DFT results

Within r2SCAN+rVV10, a supported Ni_6 cluster on bare GaN(10-10) (lowest flat-lying form) (remark: the flat form isn't level) is found to have a Hirshfeld-partitioned net spin moment on the supported cluster of 0.2 μ_B. a 2-atom Co cluster on bare Ge(100), with buckled dimers (p(2×2)) (lowest form found, including any reaction with the surface) was studied in r2SCAN+rVV10 (remark: an atom lies within the surface; it reacts with the surface, and a lower structure may well be missing), where its Hirshfeld-partitioned net spin moment on the supported cluster equals 0.2 μ_B.